crystal & space group & functional & result \\
\hline
Ba$_{2}$Mn$_{2}$O$_{5}$ & No. 55 & r2SCAN+U & principal component of the electric field gradient at the barium site -9.43 ×10²¹ V/m²; EFG asymmetry parameter η at the Ba site 0.10; magnitude of the Ba quadrupole coupling constant 53.8 MHz; maximum barium nuclear quadrupole resonance (NQR) frequency 26.9 MHz; principal component of the electric field gradient at the manganese site 1.38 ×10²¹ V/m²; EFG asymmetry parameter η at the Mn site 0.53 \\
BaCaN$_{3}$Re & No. 194 & DFT-r2SCAN & principal component of the electric field gradient at the barium site 3.54 ×10²¹ V/m²; EFG asymmetry parameter η at the Ba site 0.00; magnitude of the Ba quadrupole coupling constant 20.2 MHz; maximum barium nuclear quadrupole resonance (NQR) frequency 10.1 MHz; principal component of the electric field gradient at the calcium site -3.92 ×10²¹ V/m²; EFG asymmetry parameter η at the Ca site 0.00 \\
FeGeHf & No. 62 & DFT-r2SCAN & principal component of the electric field gradient at the hafnium site -6.26 ×10²¹ V/m²; EFG asymmetry parameter η at the Hf site 0.19; magnitude of the Hf quadrupole coupling constant 510 MHz; maximum hafnium nuclear quadrupole resonance (NQR) frequency 109 MHz; principal component of the electric field gradient at the iron site 1.92 ×10²¹ V/m²; EFG asymmetry parameter η at the Fe site 0.74 \\
BeBr$_{4}$InNa & No. 11 & r2SCAN+rVV10 & principal component of the electric field gradient at the sodium site 0.42 ×10²¹ V/m²; EFG asymmetry parameter η at the Na site 0.60; magnitude of the Na quadrupole coupling constant 1.05 MHz; maximum sodium nuclear quadrupole resonance (NQR) frequency 0.555 MHz; principal component of the electric field gradient at the beryllium site 0.032 ×10²¹ V/m²; EFG asymmetry parameter η at the Be site 0.88 \\
AgNi$_{2}$Se$_{4}$V & No. 111 & DFT-r2SCAN & principal component of the electric field gradient at the silver site -5.88 ×10²¹ V/m²; EFG asymmetry parameter η at the Ag site 0.00; principal component of the electric field gradient at the nickel site -7.27 ×10²¹ V/m²; EFG asymmetry parameter η at the Ni site 0.21; magnitude of the Ni quadrupole coupling constant 28.5 MHz; maximum nickel nuclear quadrupole resonance (NQR) frequency 14.3 MHz \\
GaSb$_{2}$Zr$_{5}$ & No. 140 & DFT-r2SCAN & principal component of the electric field gradient at the gallium site 6.04 ×10²¹ V/m²; EFG asymmetry parameter η at the Ga site 0.00; magnitude of the Ga quadrupole coupling constant 25.0 MHz; maximum gallium nuclear quadrupole resonance (NQR) frequency 12.5 MHz; principal component of the electric field gradient at the antimony site 12.3 ×10²¹ V/m²; EFG asymmetry parameter η at the Sb site 0.88 \\
Ca$_{2}$F$_{7}$Sc & No. 14 & DFT-r2SCAN & principal component of the electric field gradient at the scandium site -2.05 ×10²¹ V/m²; EFG asymmetry parameter η at the Sc site 0.14; magnitude of the Sc quadrupole coupling constant 10.9 MHz; maximum scandium nuclear quadrupole resonance (NQR) frequency 2.33 MHz \\
CaSr$_{3}$Te$_{8}$Y$_{3}$ & No. 166 & r2SCAN+rVV10 & principal component of the electric field gradient at the strontium site 1.46 ×10²¹ V/m²; EFG asymmetry parameter η at the Sr site 0.25; magnitude of the Sr quadrupole coupling constant 10.8 MHz; maximum strontium nuclear quadrupole resonance (NQR) frequency 1.79 MHz; principal component of the electric field gradient at the calcium site 0.07 ×10²¹ V/m²; EFG asymmetry parameter η at the Ca site 0.00 \\
Ga$_{8}$Mg$_{2}$Zn & No. 123 & DFT-r2SCAN & principal component of the electric field gradient at the magnesium site 0.25 ×10²¹ V/m²; EFG asymmetry parameter η at the Mg site 0.00; magnitude of the Mg quadrupole coupling constant 1.21 MHz; maximum magnesium nuclear quadrupole resonance (NQR) frequency 0.364 MHz \\
Tl2ReOCl5 & I4mm & r2SCAN+rVV10 & principal component of the electric field gradient at the thallium site 5.33 ×10²¹ V/m²; EFG asymmetry parameter η at the Tl site 0.70; principal component of the electric field gradient at the rhenium site 19.4 ×10²¹ V/m²; EFG asymmetry parameter η at the Re site 0.00; magnitude of the Re quadrupole coupling constant 912 MHz; maximum rhenium nuclear quadrupole resonance (NQR) frequency 274 MHz \\
Ni$_{2}$Sc$_{2}$Ti & No. 71 & DFT-r2SCAN & principal component of the electric field gradient at the scandium site -1.71 ×10²¹ V/m²; EFG asymmetry parameter η at the Sc site 0.24; magnitude of the Sc quadrupole coupling constant 9.08 MHz; maximum scandium nuclear quadrupole resonance (NQR) frequency 1.94 MHz; principal component of the electric field gradient at the titanium site 7.39 ×10²¹ V/m²; EFG asymmetry parameter η at the Ti site 0.54 \\
Sc6Cu5Si & Cmmm & DFT-r2SCAN & principal component of the electric field gradient at the silicon site -0.34 ×10²¹ V/m²; EFG asymmetry parameter η at the Si site 0.76 \\